| Formula | System | Functional | Remark | DOS at the Fermi level [states/(eV atom)] |
|---|---|---|---|---|
| amorphous phase of Ti45N30O25 | melt-and-quench method | GGA-PBEsol | a learned potential made the glass | 0.43 |